First-principles data

Compound & Space group & Case & Method & Remark & ε(0) & experiment \\
\hline
AlNa3As2 & Ibam & - & r2SCAN+D3(BJ)-ATM & - & 13.8 & - \\
VTlCs2Se4 & I-42m & pressurized to 0.5 GPa & DFT-PBEsol & - & 12.2 & - \\
OsTaLiSi & F-43m & - & DFT-PBEsol & - & 35.5 & - \\
MgP2 & I4122 & - & DFT-PBEsol & doubtful & 12.7 & - \\
PbMgF6 & R-3 & at the lattice parameters of CdPbF6 & DFT-r2SCAN & - & 5.8 & - \\
InPO4 & Cmcm & at the lattice parameters of BiPO4 & DFT-r2SCAN & - & 38.3 & - \\
ZnCaOS & P63mc & +1.5% uniaxial strain parallel to [11-20] & DFT-r2SCAN & - & 10.5 & - \\
33R-SiC & - & - & DFT-PBEsol & - & 10.6 & SiC (α, P63mc): static permittivity 9.7 (298 K, DC) \\
In2Si2O7 & P21/c & - & DFT-PBEsol & - & 9.6 & - \\
Ba3MgO4 & R-3c & - & DFT-PBEsol & - & 36.4 & - \\
HfRb2Br4I2 & C2/m & - & DFT-PBEsol & - & 8.2 & - \\
K2GeCl6 & I4/m & +3% shear strain between [100] and [001] & DFT-r2SCAN & - & 6.8 & - \\
paratellurite (TeO2) & - & - & DFT-r2SCAN & - & 21.2 & static permittivity 23.44 (single crystal) \\
CuAuRb2Se2 & C2/m & +2% uniaxial strain parallel to [001] & DFT-r2SCAN & - & 7.4 & - \\
AgRbO2 & C2/c & - & DFT-r2SCAN & - & 6.2 & - \\
CdScCsCl6 & P312 & - & DFT-r2SCAN & - & 6.5 & - \\